Calculated properties

Task: estimate the r2SCAN+rVV10 result for Cs₃LaBi₂Se₆ (cesium lanthanum bismuth selenide) in No. 12.
Answer: DOS effective mass md* of the conduction band 0.88 m₀, NC (300 K) 2.1e+19 cm⁻³, energy of the next conduction band above the lowest one 0.70 eV, effective mass of holes 1.5 m₀, valence-band density-of-states effective mass 4.1 m₀ and valence band effective density of states Nv at 300 K 2.1e+20 cm⁻³

Task: estimate the r2SCAN+rVV10 result for CsGaSnS₄ (cesium gallium tin sulfide) in No. 11.
Answer: magnitude of the Ga quadrupole coupling constant 10.7 MHz, highest zero-field quadrupole resonance frequency of the Ga nuclei 5.82 MHz, principal EFG component Vzz at the Sn site -8.96 ×10²¹ V/m² and electric field gradient asymmetry η at the tin nucleus 0.46

Task: estimate the r2SCAN+rVV10 result for C₉H₁₃NO₂S in No. 4.
Answer: number of 2p electrons per carbon atom in filled states 2.9, centre of gravity of the occupied C 2p states with respect to the top of the valence band -4.62 eV, number of 1s electrons per hydrogen atom in filled states 0.6, centre of gravity of the occupied H 1s states with respect to the top of the valence band -5.37 eV, number of 2p electrons per oxygen atom in filled states 4.8 and centre of gravity of the occupied O 2p states with respect to the top of the valence band -4.04 eV

Q: What does DFT (r2SCAN) give for intermetallic ScNi₄Ir in No. 216?
A: The mean Ni spin moment together with the spin it induces in its surroundings is 0.49 μ_B and the mean Ir spin moment together with the spin it induces in its surroundings is 0.36 μ_B.

Task: estimate the DFT (r2SCAN) result for Ba2SrCa in Pmmm.
Answer: unscreened free-electron (Drude) plasma energy 2.21 eV, minimum unscreened ħω_p over polarizations 2.06 eV, energy of the lowest-lying plasmon 7.19 eV, plasmonic quality factor −ε1/ε2 at 633 nm 0.79, solar absorptance at zero transmittance 42 % and visible light transmission (VLT) through a 10 nm film 54 %

Task: estimate the hybrid DFT (HSE06) result for LaPtO₃ (lanthanum platinum oxide) in No. 12.
Answer: calculated band gap 2.5 eV

Task: estimate the r2SCAN+rVV10 result for Ba₂SrIn₂Sb₄ (barium strontium indium antimonide) in No. 12 (remark: metallic, and in good metals electrons carry most of the heat).
Answer: bulk-to-shear modulus ratio 2.08, longitudinal elastic wave velocity (vl) 3.16 km/s, S-wave velocity VS 1.71 km/s, average elastic wave velocity vm 1.91 km/s, Debye temperature TD 174 K and minimum lattice thermal conductivity 0.34 W m⁻¹ K⁻¹

Q: What does DFT (r2SCAN) give for intermetallic ScAg₄ in No. 87 (remark: metallic, and in good metals electrons carry most of the heat)?
A: The electronic thermal conductivity from the Wiedemann–Franz law at 300 K is 75 W m⁻¹ K⁻¹, the bulk-to-shear modulus ratio is 2.61, the longitudinal elastic wave velocity (vl) is 4.18 km/s, the S-wave velocity VS is 2.10 km/s, the average elastic wave velocity vm is 2.36 km/s, the Debye temperature TD is 269 K and the minimum lattice thermal conductivity is 0.69 W m⁻¹ K⁻¹.

Task: estimate the DFT (r2SCAN) result for intermetallic Ti₂Zn₃Ga₃ in No. 47.
Answer: unscreened free-electron (Drude) plasma energy 4.84 eV, minimum unscreened ħω_p over polarizations 4.37 eV, energy of the lowest-lying plasmon 15.07 eV, solar absorptance at zero transmittance 48 %, visible light transmission (VLT) through a 10 nm film 20 % and hyperbolic spectral bandwidth Δ(ħω) 0.00 eV

Task: estimate the DFT (r2SCAN) result for intermetallic Fe₂Pt₃Zn in No. 123.
Answer: electronic density of states N(EF) with SO coupling 0.47 per eV per atom and cohesive energy with SOC 4.77 eV atom⁻¹

Task: estimate the DFT (r2SCAN) result for Y₈CTe₄S₃ in No. 166.
Answer: Im ε_inter at ħω = 3 eV 5.4 and Im ε_inter at ħω = 5 eV 7.7

Q: What does DFT (r2SCAN) give for BaAu₂Si₂ (barium gold silicide) in No. 70?
A: The number of 5p electrons per barium atom in filled states is 6.0, the centre of gravity of the occupied Ba 5p states with respect to the Fermi energy is -13.76 eV, the number of 5d electrons per gold atom in filled states is 9.6, the centre of gravity of the occupied Au 5d states with respect to the Fermi energy is -5.31 eV, the number of 3p electrons per silicon atom in filled states is 3.2 and the centre of gravity of the occupied Si 3p states with respect to the Fermi energy is -3.54 eV.